Computed values

Task: estimate the rev-vdW-DF2 result for the band of the O-H stretch of OH bonded to Hf and Si (one mode per cell) at the reacting site before the step Hf-O-H* + Hf(NMe2)4 → Hf-O-Hf(NMe2)3* + HNMe2 (earlier: HfCl4 binds at O-H and loses Cl as HCl, then H2O replaces the grafted group's Cl with OH, releasing HCl (three times)) on (101)-oriented alpha-cristobalite SiO2 with 4.9 Q3 Si-OH surface sites per nm² (1.6 nm² per periodic cell) (remark: not checked against measurements).
Answer: integrated IR absorption intensity per cell, polarised along the surface normal 14 km/mol